Q: What does r²SCAN give for Cs2GeCl5I (I4mm) (+1.5% equibiaxial strain in (110), other strain components zero)?
A: The static k value is 6.8.

Task: estimate the PBEsol result for HgCdZn6Se8 (P-42m) (remark: doubtful).
Answer: static k value 11.9